Simulation summary

L12 ZrPt3 in Pm-3m; r2SCAN; density of states within about 0.2 eV of the Fermi level 0.158 states/eV per atom; mean Fermi velocity 3.885 10⁵ m/s